Relaxed structures from a DFT study of these cases:
- atomic O on the TiN(100) surface; 1.4 O atoms/nm²
- subsurface interstitial O under the TiN(100) surface; 1.4 O atoms/nm²
- inward diffusion of O at the TiN(100) surface; 1.4 O atoms/nm²
- outward diffusion of O at the TiN(100) surface; 1.4 O atoms/nm²
- the transition state for diffusion of O into the TiN(100) surface; 1.4 O atoms/nm²

They can include metastable forms, forms that only their symmetry keeps from distorting, and reference structures, such as a clean host or a free molecule. Many lattices were held, and may come from another functional. Learned potentials proposed many of the starting structures, and made any amorphous part.

A slab (48 N, 1 O and 48 Ti atoms), relaxed in rev-vdW-DF2 with the first 32 atoms held:
97
Lattice="8.4645 0 0 0 8.4645 0 0 0 24.1" pbc="T T F"
N 0 0 5.5
Ti 2.116 0 5.5
N 4.232 0 5.5
Ti 6.348 0 5.5
Ti 0 2.116 5.5
N 2.116 2.116 5.5
Ti 4.232 2.116 5.5
N 6.348 2.116 5.5
N 0 4.232 5.5
Ti 2.116 4.232 5.5
N 4.232 4.232 5.5
Ti 6.348 4.232 5.5
Ti 0 6.348 5.5
N 2.116 6.348 5.5
Ti 4.232 6.348 5.5
N 6.348 6.348 5.5
Ti 0 0 7.616
N 2.116 0 7.616
Ti 4.232 0 7.616
N 6.348 0 7.616
N 0 2.116 7.616
Ti 2.116 2.116 7.616
N 4.232 2.116 7.616
Ti 6.348 2.116 7.616
Ti 0 4.232 7.616
N 2.116 4.232 7.616
Ti 4.232 4.232 7.616
N 6.348 4.232 7.616
N 0 6.348 7.616
Ti 2.116 6.348 7.616
N 4.232 6.348 7.616
Ti 6.348 6.348 7.616
Ti 2.116 0.005 9.73
Ti 6.348 0 9.723
Ti 0 2.116 9.723
N 2.116 2.116 9.736
Ti 4.232 2.116 9.723
N 6.348 2.116 9.739
N 0.001 4.233 9.74
Ti 2.116 4.228 9.73
N 4.231 4.233 9.74
Ti 6.348 4.232 9.723
N 2.116 6.348 9.706
Ti 4.237 6.348 9.73
N 6.348 6.348 9.736
Ti 8.46 6.348 9.73
N 0.001 8.464 9.74
N 4.231 8.464 9.74
N 0.001 2.116 11.815
N 4.231 2.116 11.815
N 2.116 4.236 11.819
N 6.348 4.233 11.815
N 0.003 6.348 11.819
Ti 2.116 6.348 11.798
N 4.229 6.348 11.819
N 2.116 8.461 11.819
N 6.348 8.463 11.815
Ti 4.233 0.001 11.872
Ti 8.464 0.001 11.872
Ti 2.116 2.116 11.862
Ti 6.348 2.116 11.88
Ti 4.233 4.231 11.872
Ti 8.464 4.231 11.872
Ti 6.348 6.348 11.862
Ti 0.003 2.116 13.918
Ti 4.229 2.116 13.918
Ti 6.348 4.235 13.918
Ti 2.116 4.301 13.921
Ti 0.069 6.348 13.921
N 2.116 6.348 13.942
Ti 4.163 6.348 13.921
Ti 2.116 8.396 13.921
Ti 6.348 8.461 13.918
N 2.116 2.116 13.977
N 6.348 2.116 13.973
N 0.001 4.233 13.974
N 4.231 4.233 13.974
N 6.348 6.348 13.977
N 0.001 8.464 13.974
N 4.231 8.464 13.974
Ti 2.116 2.116 15.942
Ti 6.348 2.116 15.944
Ti 0.004 4.236 15.947
Ti 4.228 4.236 15.947
Ti 6.348 6.348 15.941
Ti 0.003 8.461 15.947
Ti 4.229 8.461 15.947
N 2.116 0.017 16.077
N 0.006 2.116 16.104
N 4.226 2.116 16.104
N 2.116 4.215 16.077
N 6.348 4.239 16.104
N 4.249 6.348 16.077
N 8.448 6.348 16.077
N 6.348 8.458 16.104
Ti 2.116 6.349 16.583
O 2.118 6.35 18.239

A slab (48 N, 1 O and 48 Ti atoms), relaxed in rev-vdW-DF2 with the first 32 atoms held:
97
Lattice="8.4645 0 0 0 8.4645 0 0 0 24.1" pbc="T T F"
N 0 0 5.5
Ti 2.116 0 5.5
N 4.232 0 5.5
Ti 6.348 0 5.5
Ti 0 2.116 5.5
N 2.116 2.116 5.5
Ti 4.232 2.116 5.5
N 6.348 2.116 5.5
N 0 4.232 5.5
Ti 2.116 4.232 5.5
N 4.232 4.232 5.5
Ti 6.348 4.232 5.5
Ti 0 6.348 5.5
N 2.116 6.348 5.5
Ti 4.232 6.348 5.5
N 6.348 6.348 5.5
Ti 0 0 7.616
N 2.116 0 7.616
Ti 4.232 0 7.616
N 6.348 0 7.616
N 0 2.116 7.616
Ti 2.116 2.116 7.616
N 4.232 2.116 7.616
Ti 6.348 2.116 7.616
Ti 0 4.232 7.616
N 2.116 4.232 7.616
Ti 4.232 4.232 7.616
N 6.348 4.232 7.616
N 0 6.348 7.616
Ti 2.116 6.348 7.616
N 4.232 6.348 7.616
Ti 6.348 6.348 7.616
N 4.235 0.004 9.737
Ti 0.009 2.11 9.721
N 2.12 2.119 9.737
Ti 4.229 2.113 9.72
N 6.35 2.115 9.732
Ti 2.106 4.238 9.721
N 4.231 4.234 9.732
Ti 6.351 4.235 9.72
N 8.46 4.229 9.738
N 2.115 6.349 9.733
N 6.345 6.345 9.738
Ti 0.002 6.35 9.725
Ti 4.226 6.358 9.721
N 0.001 8.464 9.733
Ti 2.114 8.462 9.725
Ti 6.355 8.455 9.721
N 2.121 0.006 11.808
N 0.01 2.109 11.813
Ti 6.368 2.098 11.833
N 2.105 4.239 11.813
Ti 4.213 4.252 11.833
N 8.458 6.343 11.808
N 4.225 6.359 11.813
N 6.355 8.454 11.813
Ti 4.24 0.01 11.865
Ti 2.126 2.124 11.865
N 4.241 2.125 11.855
N 6.339 4.223 11.857
Ti 8.453 4.224 11.866
Ti 6.34 6.337 11.866
Ti 2.11 6.354 11.859
Ti 0.005 8.459 11.859
Ti 2.14 0.024 13.898
N 6.496 1.97 13.876
Ti 0.041 2.126 13.913
Ti 4.266 2.15 13.932
Ti 2.077 4.222 13.913
Ti 6.31 4.194 13.94
N 4.086 4.38 13.876
Ti 8.44 6.324 13.898
N 2.097 6.367 13.947
Ti 4.242 6.39 13.913
N 0.018 8.445 13.947
Ti 6.337 8.426 13.913
N 4.242 0.042 14.001
N 2.158 2.126 14.001
N 8.422 4.222 14.001
N 6.338 6.306 14.001
O 5.284 3.168 15.248
Ti 2.082 6.381 15.911
Ti 0.032 8.431 15.911
Ti 4.192 0.021 16.022
Ti 2.137 2.075 16.022
Ti 8.444 4.271 16.019
Ti 6.388 6.328 16.019
Ti 6.481 1.983 16.062
N 0.002 2.09 16.149
N 2.114 4.257 16.148
Ti 4.099 4.366 16.061
N 0.032 6.38 16.063
N 4.206 6.35 16.149
N 2.083 8.431 16.062
N 6.373 8.463 16.148
N 3.981 1.865 16.632
N 6.593 4.477 16.615

A slab (48 N, 1 O and 48 Ti atoms), relaxed in rev-vdW-DF2 with the first 32 atoms held:
97
Lattice="8.4645 0 0 0 8.4645 0 0 0 24.1" pbc="T T F"
N 0 0 5.5
Ti 2.116 0 5.5
N 4.232 0 5.5
Ti 6.348 0 5.5
Ti 0 2.116 5.5
N 2.116 2.116 5.5
Ti 4.232 2.116 5.5
N 6.348 2.116 5.5
N 0 4.232 5.5
Ti 2.116 4.232 5.5
N 4.232 4.232 5.5
Ti 6.348 4.232 5.5
Ti 0 6.348 5.5
N 2.116 6.348 5.5
Ti 4.232 6.348 5.5
N 6.348 6.348 5.5
Ti 0 0 7.616
N 2.116 0 7.616
Ti 4.232 0 7.616
N 6.348 0 7.616
N 0 2.116 7.616
Ti 2.116 2.116 7.616
N 4.232 2.116 7.616
Ti 6.348 2.116 7.616
Ti 0 4.232 7.616
N 2.116 4.232 7.616
Ti 4.232 4.232 7.616
N 6.348 4.232 7.616
N 0 6.348 7.616
Ti 2.116 6.348 7.616
N 4.232 6.348 7.616
Ti 6.348 6.348 7.616
Ti 2.09 0.026 9.701
N 8.447 0.004 9.738
N 2.112 2.134 9.738
Ti 4.229 2.122 9.725
Ti 8.455 2.125 9.735
Ti 2.12 4.227 9.725
N 4.237 4.214 9.738
Ti 6.357 4.223 9.735
Ti 4.258 6.323 9.701
N 6.366 6.344 9.738
N 2.118 6.35 9.747
Ti 8.459 6.352 9.725
N 4.23 8.462 9.747
Ti 6.354 8.461 9.725
N 6.346 2.114 9.758
N 0.002 4.234 9.758
N 1.954 0.162 11.661
N 4.394 6.186 11.661
Ti 4.243 0.011 11.785
Ti 2.104 6.337 11.785
Ti 8.439 0.009 11.901
Ti 2.107 2.141 11.901
N 4.228 2.087 11.856
Ti 6.339 2.107 11.921
N 8.446 2.135 11.851
Ti 0.009 4.241 11.921
Ti 4.241 4.207 11.901
N 6.367 4.213 11.851
N 2.12 4.261 11.856
Ti 6.374 6.339 11.901
N 0.029 6.352 11.856
N 6.319 8.46 11.856
O 3.174 7.406 12.954
N 0.018 0.005 14.045
Ti 0.019 2.097 13.964
N 2.111 2.098 14.044
Ti 4.222 2.13 13.997
N 6.355 2.123 14.044
Ti 2.126 4.218 13.997
N 4.237 4.25 14.045
N 8.457 4.225 14.044
Ti 6.329 4.251 13.964
N 6.33 6.343 14.045
Ti 8.451 6.359 13.998
Ti 6.362 8.454 13.997
Ti 2.101 0.015 14.083
Ti 4.247 6.333 14.083
N 4.361 0.128 14.346
N 1.987 6.22 14.346
Ti 8.444 0.006 16.042
Ti 2.11 2.136 16.042
Ti 6.372 2.139 16.022
Ti 4.238 4.212 16.042
Ti 8.441 4.209 16.022
Ti 6.368 6.342 16.042
N 2.1 0.015 16.211
Ti 4.281 0.049 16.185
N 8.461 2.119 16.185
N 6.351 4.229 16.185
Ti 2.067 6.299 16.185
N 4.248 6.333 16.211
N 6.371 0.008 16.251
N 4.241 2.138 16.251
N 2.107 4.21 16.251
N 8.442 6.34 16.251

A slab (48 N, 1 O and 48 Ti atoms), relaxed in rev-vdW-DF2 with the first 32 atoms held:
97
Lattice="8.4645 0 0 0 8.4645 0 0 0 24.1" pbc="T T F"
N 0 0 5.5
Ti 2.116 0 5.5
N 4.232 0 5.5
Ti 6.348 0 5.5
Ti 0 2.116 5.5
N 2.116 2.116 5.5
Ti 4.232 2.116 5.5
N 6.348 2.116 5.5
N 0 4.232 5.5
Ti 2.116 4.232 5.5
N 4.232 4.232 5.5
Ti 6.348 4.232 5.5
Ti 0 6.348 5.5
N 2.116 6.348 5.5
Ti 4.232 6.348 5.5
N 6.348 6.348 5.5
Ti 0 0 7.616
N 2.116 0 7.616
Ti 4.232 0 7.616
N 6.348 0 7.616
N 0 2.116 7.616
Ti 2.116 2.116 7.616
N 4.232 2.116 7.616
Ti 6.348 2.116 7.616
Ti 0 4.232 7.616
N 2.116 4.232 7.616
Ti 4.232 4.232 7.616
N 6.348 4.232 7.616
N 0 6.348 7.616
Ti 2.116 6.348 7.616
N 4.232 6.348 7.616
Ti 6.348 6.348 7.616
N 4.232 0.002 9.731
N 8.464 0 9.735
Ti 0 2.117 9.716
N 2.116 2.117 9.735
Ti 4.233 2.112 9.72
N 6.349 2.116 9.738
N 0 4.232 9.738
Ti 2.12 4.235 9.723
N 4.233 4.23 9.735
Ti 6.346 4.235 9.717
Ti 0.004 6.348 9.72
N 2.114 6.349 9.731
N 6.351 6.348 9.735
Ti 2.118 8.462 9.728
Ti 6.346 8.461 9.723
Ti 4.229 6.352 9.75
N 2.116 0.001 11.816
N 0 2.117 11.802
N 4.231 2.11 11.812
N 2.119 4.233 11.817
N 6.35 4.23 11.814
N 4.235 6.346 11.821
N 0.006 6.35 11.812
N 6.348 8.462 11.817
Ti 4.235 0.001 11.859
Ti 8.459 0.013 11.856
Ti 2.103 2.122 11.856
Ti 6.36 2.115 11.867
Ti 0.002 4.221 11.867
Ti 4.235 4.222 11.87
Ti 2.115 6.346 11.859
Ti 6.359 6.346 11.87
Ti 4.232 6.348 13.85
N 8.457 0.011 13.949
N 2.105 2.124 13.949
Ti 4.225 2.097 13.904
Ti 8.459 2.122 13.891
Ti 6.334 4.247 13.924
Ti 2.142 4.279 13.926
Ti 0.02 6.356 13.904
Ti 2.144 8.437 13.912
Ti 6.301 8.438 13.926
N 6.348 2.109 13.963
N 0.007 4.233 13.963
N 4.239 4.216 13.975
N 6.364 6.341 13.975
N 2.128 6.357 14.007
N 4.224 8.452 14.007
Ti 8.451 0.057 15.916
Ti 2.059 2.13 15.916
Ti 6.381 2.109 15.933
Ti 4.246 4.063 15.948
Ti 0.007 4.2 15.933
Ti 6.517 6.335 15.948
N 2.025 0.091 16.029
Ti 4.179 0.06 16.054
N 4.221 2.078 16.133
N 8.455 2.126 16.107
N 6.357 4.224 16.125
N 2.156 4.251 16.116
O 4.381 6.2 16.094
N 0.038 6.36 16.133
Ti 2.056 6.402 16.054
N 6.33 8.425 16.116
N 3.64 6.941 17.217

A slab (48 N, 1 O and 48 Ti atoms), relaxed in rev-vdW-DF2 with the first 32 atoms held:
97
Lattice="8.4645 0 0 0 8.4645 0 0 0 24.1" pbc="T T F"
N 0 0 5.5
Ti 2.116 0 5.5
N 4.232 0 5.5
Ti 6.348 0 5.5
Ti 0 2.116 5.5
N 2.116 2.116 5.5
Ti 4.232 2.116 5.5
N 6.348 2.116 5.5
N 0 4.232 5.5
Ti 2.116 4.232 5.5
N 4.232 4.232 5.5
Ti 6.348 4.232 5.5
Ti 0 6.348 5.5
N 2.116 6.348 5.5
Ti 4.232 6.348 5.5
N 6.348 6.348 5.5
Ti 0 0 7.616
N 2.116 0 7.616
Ti 4.232 0 7.616
N 6.348 0 7.616
N 0 2.116 7.616
Ti 2.116 2.116 7.616
N 4.232 2.116 7.616
Ti 6.348 2.116 7.616
Ti 0 4.232 7.616
N 2.116 4.232 7.616
Ti 4.232 4.232 7.616
N 6.348 4.232 7.616
N 0 6.348 7.616
Ti 2.116 6.348 7.616
N 4.232 6.348 7.616
Ti 6.348 6.348 7.616
N 0 0.001 9.736
N 4.232 0 9.736
Ti 0 2.116 9.718
N 2.115 2.117 9.736
Ti 4.231 2.122 9.72
N 6.348 2.116 9.734
N 0 4.233 9.734
Ti 2.117 4.236 9.721
N 4.232 4.231 9.735
Ti 6.347 4.234 9.729
N 2.116 6.348 9.736
Ti 4.238 6.343 9.728
N 6.349 6.349 9.735
Ti 8.459 6.35 9.72
Ti 2.119 8.462 9.717
Ti 6.345 8.464 9.721
N 2.114 0.002 11.811
N 6.346 0 11.814
N -0.001 2.117 11.802
N 4.232 2.12 11.81
N 2.117 4.235 11.814
N 6.348 4.233 11.813
N 8.461 6.348 11.81
N 4.229 6.352 11.831
Ti 4.234 0.003 11.873
Ti 8.458 0.009 11.862
Ti 2.107 2.122 11.862
Ti 6.356 2.114 11.855
Ti 0.002 4.224 11.855
Ti 4.232 4.233 11.858
Ti 2.114 6.347 11.873
Ti 6.348 6.349 11.858
Ti 0.003 2.113 13.893
Ti 4.23 2.122 13.904
Ti 6.331 4.25 13.904
Ti 2.149 4.251 13.918
Ti 4.234 6.346 13.925
Ti 8.458 6.351 13.903
Ti 6.33 8.432 13.918
Ti 2.12 8.461 13.909
N 4.225 0.009 13.961
N 8.456 0.004 13.961
N 2.113 2.125 13.96
N 6.353 2.111 13.953
N 0.005 4.228 13.953
N 4.237 4.232 13.991
N 6.349 6.344 13.991
N 2.107 6.355 13.961
Ti 8.446 0.03 15.932
Ti 4.199 0.098 15.932
Ti 2.086 2.135 15.932
Ti 6.378 2.11 15.92
Ti 0.006 4.202 15.92
Ti 2.018 6.382 15.932
Ti 4.265 4.186 16.013
N 6.403 4.178 16.032
Ti 6.395 6.315 16.013
N 2.093 0.024 16.103
N 0 2.116 16.105
N 4.231 2.154 16.116
N 2.123 4.26 16.12
N 8.427 6.349 16.116
N 4.134 6.447 16.135
N 6.321 8.458 16.12
O 4.792 5.789 17.278

A slab (48 N, 1 O and 48 Ti atoms), relaxed in rev-vdW-DF2 with the first 32 atoms held:
97
Lattice="8.4645 0 0 0 8.4645 0 0 0 24.1" pbc="T T F"
N 0 0 5.5
Ti 2.116 0 5.5
N 4.232 0 5.5
Ti 6.348 0 5.5
Ti 0 2.116 5.5
N 2.116 2.116 5.5
Ti 4.232 2.116 5.5
N 6.348 2.116 5.5
N 0 4.232 5.5
Ti 2.116 4.232 5.5
N 4.232 4.232 5.5
Ti 6.348 4.232 5.5
Ti 0 6.348 5.5
N 2.116 6.348 5.5
Ti 4.232 6.348 5.5
N 6.348 6.348 5.5
Ti 0 0 7.616
N 2.116 0 7.616
Ti 4.232 0 7.616
N 6.348 0 7.616
N 0 2.116 7.616
Ti 2.116 2.116 7.616
N 4.232 2.116 7.616
Ti 6.348 2.116 7.616
Ti 0 4.232 7.616
N 2.116 4.232 7.616
Ti 4.232 4.232 7.616
N 6.348 4.232 7.616
N 0 6.348 7.616
Ti 2.116 6.348 7.616
N 4.232 6.348 7.616
Ti 6.348 6.348 7.616
N 2.118 6.35 9.648
Ti 2.115 0.025 9.713
N 4.234 0.001 9.739
Ti 6.349 0.009 9.73
N 2.112 2.119 9.745
Ti 4.241 2.117 9.73
N 6.345 2.113 9.747
Ti 8.448 2.114 9.731
Ti 2.111 4.216 9.724
N 4.23 4.23 9.746
Ti 6.347 4.216 9.731
Ti 4.257 6.347 9.713
N 6.351 6.345 9.745
Ti 8.449 6.343 9.724
N 8.463 8.462 9.746
N 8.462 4.229 9.755
Ti 2.107 6.339 11.613
N 2.115 0.027 11.806
N 4.225 2.119 11.835
N 8.45 2.107 11.84
N 6.339 4.217 11.84
N 4.259 6.347 11.806
N 6.352 8.457 11.835
Ti 2.106 2.134 11.865
Ti 6.338 2.106 11.885
Ti 0.009 4.242 11.905
N 2.104 4.259 11.88
Ti 4.199 4.259 11.89
N 0.027 6.336 11.88
Ti 6.366 6.338 11.865
Ti 0.026 8.432 11.89
Ti 4.214 8.446 11.87
O 2.496 6.728 13.527
Ti 4.206 2.114 13.948
Ti 6.346 8.438 13.948
N 4.241 0.008 13.99
Ti 2.095 0.153 13.96
N 2.087 2.097 13.994
N 6.32 2.088 13.999
Ti 8.437 2.074 13.958
Ti 2.053 4.067 14.033
N 4.172 4.241 14.01
Ti 6.306 4.204 13.958
N 8.398 4.165 14.038
Ti 4.385 6.327 13.96
N 6.329 6.319 13.994
Ti 8.3 6.285 14.033
N 0.009 8.404 14.01
N 1.759 5.992 14.456
Ti 2.087 2.088 16.02
Ti 6.296 2.064 15.981
Ti 4.186 4.21 16.003
Ti 8.396 4.163 16.037
Ti 6.32 6.319 16.02
Ti 4.171 8.404 15.967
Ti 8.442 8.418 16.003
N 4.201 2.069 16.149
N 6.301 8.434 16.149
N 8.41 2.058 16.165
N 6.29 4.178 16.165
N 4.164 6.31 16.156
N 2.078 8.396 16.156
N 2.067 4.143 16.297
Ti 2.014 6.246 16.31
N 8.375 6.299 16.297

A slab (48 N, 1 O and 48 Ti atoms), relaxed in rev-vdW-DF2 with the first 32 atoms held:
97
Lattice="8.4645 0 0 0 8.4645 0 0 0 24.1" pbc="T T F"
N 0 0 5.5
Ti 2.116 0 5.5
N 4.232 0 5.5
Ti 6.348 0 5.5
Ti 0 2.116 5.5
N 2.116 2.116 5.5
Ti 4.232 2.116 5.5
N 6.348 2.116 5.5
N 0 4.232 5.5
Ti 2.116 4.232 5.5
N 4.232 4.232 5.5
Ti 6.348 4.232 5.5
Ti 0 6.348 5.5
N 2.116 6.348 5.5
Ti 4.232 6.348 5.5
N 6.348 6.348 5.5
Ti 0 0 7.616
N 2.116 0 7.616
Ti 4.232 0 7.616
N 6.348 0 7.616
N 0 2.116 7.616
Ti 2.116 2.116 7.616
N 4.232 2.116 7.616
Ti 6.348 2.116 7.616
Ti 0 4.232 7.616
N 2.116 4.232 7.616
Ti 4.232 4.232 7.616
N 6.348 4.232 7.616
N 0 6.348 7.616
Ti 2.116 6.348 7.616
N 4.232 6.348 7.616
Ti 6.348 6.348 7.616
N 0 0 9.742
Ti 2.123 0.005 9.736
N 4.234 0.002 9.747
Ti 6.346 0.011 9.725
N 2.118 2.117 9.737
Ti 4.244 2.114 9.725
N 6.349 2.117 9.745
Ti 8.455 2.112 9.724
Ti 2.118 4.226 9.73
N 4.232 4.232 9.742
Ti 6.345 4.223 9.724
N 8.463 4.231 9.739
N 2.114 6.346 9.677
Ti 8.459 6.35 9.73
Ti 4.237 6.355 9.736
N 6.349 6.35 9.737
Ti 2.115 6.347 11.726
N 2.118 0 11.846
N 6.35 0.007 11.831
N 4.239 2.118 11.831
N 8.462 2.112 11.826
N 2.114 4.218 11.807
N 6.345 4.23 11.826
N 8.451 6.347 11.807
N 4.232 6.35 11.846
Ti 2.12 2.126 11.857
Ti 6.351 2.119 11.885
Ti 0.002 4.234 11.865
Ti 4.222 4.243 11.879
Ti 6.359 6.352 11.857
Ti 0.011 8.454 11.879
Ti 4.226 8.458 11.894
N 1.885 6.117 13.703
Ti 2.128 0.092 13.908
Ti 0.019 2.107 13.944
Ti 2.099 4.117 13.897
Ti 6.339 4.251 13.944
Ti 8.35 6.331 13.897
Ti 4.324 6.36 13.907
N 4.268 0.036 14.032
Ti 6.369 0.006 13.951
N 2.13 2.072 14.006
Ti 4.239 2.137 13.951
N 6.359 2.127 13.995
N 8.447 4.215 13.984
N 4.205 4.26 14.008
N 6.304 6.362 14.006
N 0.028 8.438 14.008
O 2.57 6.802 14.759
Ti 4.273 0.041 16.044
Ti 2.128 2.101 16.024
Ti 6.381 2.148 15.972
Ti 0.048 4.28 15.96
Ti 4.229 4.271 16.006
Ti 6.333 6.361 16.024
Ti 0.039 8.461 16.006
N 0.013 2.146 16.13
N 6.378 4.245 16.13
N 6.381 0.03 16.151
N 4.262 2.149 16.151
N 2.137 4.302 16.165
N 0.069 6.37 16.165
N 2.126 0.089 16.423
N 4.321 6.358 16.423
Ti 2.179 6.411 16.583
